Calculated properties

HSEsol gives scandium nitride (ScN) (P42/mnm) a mean electron mass of 0.50 m_e.
vdW-DF3-opt1 gives TeAsI (C2/m) a mean electron mass of 0.20 m_e.
HSE06+D3 predicts that C4H10N4Te2 (P-1) (at 4 GPa) has a mean electron mass of 2.43 m_e.
r2SCAN+rVV10 predicts that C3H3ClN2O3 (P21/m) has a mean electron mass of 3.79 m_e.
HSE06 gives Li10SiP2S12 (P42mc) a mean electron mass of 0.53 m_e.
MS2 gives SrGaSiH (P3m1) (+2.4% biaxial strain parallel to (10-10)) a mean electron mass of 0.27 m_e.
rev-vdW-DF2 predicts that ordered WSe1.25Te0.75 (Cm) (remark: doubtful) has a mean electron mass of 0.48 m_e.
PBEsol predicts that potassium pentaselenide (K2Se5) (C2/m) has a mean electron mass of 0.25 m_e.